First-principles data

Compound, Symmetry, Functional, Result
Mg6CuGa, I4/mmm, r2SCAN, unscreened Drude plasma energy 7.21 eV; lowest bare plasma energy over all polarisations 7.06 eV; energy of the lowest plasmon mode 11.85 eV; quasi-static Q_LSPR (−ε_1/ε_2) at 633 nm 2.1; α_s (opaque sample) 14 %; light transmittance τ_v of a 10 nm layer 19 %
BaRu2Ge2, Fddd, r2SCAN, Bader volume averaged over Ba sites 26.0 Å³; Bader volume averaged over Ru sites 21.3 Å³; Bader volume averaged over Ge sites 19.6 Å³
La2InAl2, P4/mbm, r2SCAN, Bader volume averaged over La sites 25.9 Å³; Bader volume averaged over In sites 34.6 Å³; Bader volume averaged over Al sites 25.1 Å³
Al2TiBr8, C2/c, r²SCAN+U+rVV10, net spin moment 0.0 μB/atom